DFT results

Crystal  Symmetry  System  Functional  Remark  Result
HfZrVSe₆  R3  -  DFT-LDA  -  ΔHf -1.13 eV per atom
ε-tantalum(III) nitride  P6̄2m  Ag incorporated on the Ta sublattice (3-fold site), with 5.56% silver  HISS  -  density of states N(E) averaged over approximately EF ± 0.4 eV 0.150 states/eV per atom
CrAl  Pnma  -  r²SCAN  doubtful: the run may have ended in a false, metastable or unconverged electronic or spin state  maximum atom-resolved spin moment 0.003 Bohr magnetons
Co3Al3Si  R-3m  neutral Si interstitial, 28-atom cell, from the pure elements  HSE  doubtful: it includes the strain energy of another functional's geometry  formation enthalpy -0.55 eV
MgMnZn₆  Amm2  (010) facet, t_film = 4.1 Å  HSE  doubtful  vacuum work function 4.11 eV
cubic monocalcium silicate perovskite  Pm3̄m  Pd incorporated on the Si sublattice, with 25% palladium  PBEsol+SOC  -  calculated widest DOS gap near the Fermi level EF 3.217 eV; calculated gap between the highest occupied and lowest unoccupied levels 1.275 eV
ScAu₅  P6̄2m  Cd incorporated on the Au sublattice (next to 10 Au and 2 Sc), 1/30 substitution  r²SCAN  -  density of states N(E) averaged over approximately EF ± 0.4 eV 0.487 states/eV per atom
TaPdTe5  Cmcm  -  TASK  -  density of states N(E) averaged over approximately EF ± 0.4 eV 0.277 states/eV per atom
BaInTaO5  C2/c  (010) surface, 9.7 Å film  GGA-PBEsol  -  valence band maximum below the vacuum level 5.36 eV
MoSi2  Pnma  (001) surface, 8.4 Å film  HSE  -  calculated electronic band gap 0.00 eV
BaAu₂P₄  Fddd  Sn incorporated on the P sublattice, 1/16 substitution  HSE  doubtful: it includes the strain energy of another functional's geometry  substitution energy 1.30 eV
Mn5Co  P-62m  (10-10) surface, 14.7 Å film  PET-OMat-S (machine-learned potential)  -  surface energy per unit area 2.70 J/m2
Ba₃SrSb₄H₄  P1  -  GGA-PBEsol  doubtful: the cell and its end members may not have kept one structure  mixing energy relative to BaSbH and SrSbH in the P1 structure 7.172 meV per atom
In₂Ga₂P₃Sb  P1  neutral P vacancy (next to 3 Ga and 1 In), 32-atom simulation cell, with respect to the elemental phases  GGA-PBEsol  doubtful: it includes the strain energy of another functional's geometry  formation enthalpy 2.64 eV
ScZrN₂  P4/mmm  W incorporated on the Sc sublattice, with 25% tungsten  r²SCAN  -  a 3.192 angstrom; unit cell dimension c 4.502 angstrom; avg. dopant–NN distance (6 neighbors) 2.259 angstrom; volume change per atom -1.910 %
Zr₄PtCu  P4/mmm  Co incorporated on the Pt sublattice, 1/4 substitution  GGA-PBEsol  -  substitution energy 1.60 eV